r²SCAN+rVV10 predicts that the polar orthorhombic HfO₂ (Pca2_1) (101) surface (polar axis c, with water at a chemical potential of -1.5 eV from a free molecule's energy at 0 K, lowest termination found, mean of both sides, with H⁺ taken off on the polarization's positive face and H⁺ added on its negative one) (remark: this method missed its lab check) has a surface energy of 1.69 J/m².

r²SCAN+rVV10 gives the (11-20) surface of wurtzite (P63mc) AlN (with water at a chemical potential of -1.5 eV from a free molecule's energy at 0 K, lowest termination found) (remark: this method missed its lab check) a surface energy of 0.28 J/m².

r²SCAN+rVV10 gives the (100) surface of rutile (P42/mnm) SnO2 (bare, lowest termination found) (remark: not checked against measurements) a surface energy of 1.68 J/m².

r²SCAN+rVV10 predicts that the (210) surface of antipolar orthorhombic (Pbca) ZrO2 (long axis a, with water at a chemical potential of -1.5 eV from a free molecule's energy at 0 K, lowest termination found) (remark: not checked against measurements) has a surface energy of 1.87 J/m² and a water coverage of 0 H2O per nm².

r²SCAN+rVV10 gives the (111) surface of cubic (fluorite, Fm-3m) CeO2 (with water at a chemical potential of -1.0 eV from a free molecule's energy at 0 K, lowest termination found) (remark: not checked against measurements) a surface energy of 1.06 J/m² and a water coverage of 0 H2O per nm².

r²SCAN+rVV10 gives the polar orthorhombic Hf₀.₅Zr₀.₅O₂ (Pca2_1) (100) surface (polar axis c, with water at a chemical potential of -1.0 eV from a free molecule's energy at 0 K, lowest termination found) (remark: this method missed its lab check) a surface energy of 1.19 J/m².

r²SCAN+rVV10 gives the (110) surface of anatase (I41/amd) TiO2 (with water at a chemical potential of -1.0 eV from a free molecule's energy at 0 K, lowest termination found) (remark: this method missed its lab check) a surface energy of 1.12 J/m².

r²SCAN+rVV10 predicts that the (100) surface of rock salt (Fm-3m) MgO (bare, lowest termination found) (remark: not checked against measurements) has a surface energy of 1.28 J/m².